First-principles data

Calculations on W₄Cu [#139] with DFT (r2SCAN) yield a volume of 15.1 Å^3/atom.